{"compound": "rutile-type RuO2", "experiment": "a = 4.51, c = 3.11 Å (tetragonal)", "method": "r2SCAN meta-GGA", "lattice parameter a [Å]": 4.480, "c [Å]": 3.107}
{"compound": "AlPt2MgBa", "space_group": "I-4m2", "method": "PET-OMAD-S (machine-learned potential)", "elastic stiffness constant C44 [GPa]": 35.20, "Hill-averaged Poisson ratio": 0.335, "vL (polycrystal) [km/s]": 3.648, "vt (polycrystal) [km/s]": 1.817, "Debye temperature ΘD from the average sound velocity [K]": 219.1}
{"compound": "Sb2STe2", "space_group": "Pm", "system": "sheet, 1 layer", "method": "MS-B86bl", "remark": "doubtful", "electron affinity [eV]": 4.37}
{"compound": "Al4MoTi", "space_group": "I-4m2", "system": "tungsten on the molybdenum site, 1 in 4", "method": "r2SCAN meta-GGA", "density of states within about 0.4 eV of the Fermi energy [states/eV per atom]": 0.560}
{"compound": "Pt4Rh3Cr2", "space_group": "C2/m", "method": "DFT (PBEsol)", "remark": "not the ground state", "vL (polycrystal) [km/s]": 5.237, "vt (polycrystal) [km/s]": 2.975, "Debye temperature ΘD from the average sound velocity [K]": 410.4}
{"compound": "Rh4IrNb5(101) slab", "space_group": "P4/mmm", "system": "5.6 Å film", "method": "EV93", "density of states within about 0.2 eV of the Fermi energy [states/eV per atom]": 1.056}
{"compound": "MoTa5(10-10) slab", "space_group": "P-3m1", "system": "12.0 Å film", "method": "EAM (force field)", "surface energy γ [J/m²]": 2.47}
{"compound": "RuCr4(100) slab", "space_group": "I4/m", "system": "9.6 Å film", "method": "HSE12s", "remark": "doubtful: it includes the strain energy of another functional's geometry", "surface energy γ [J/m²]": 3.35}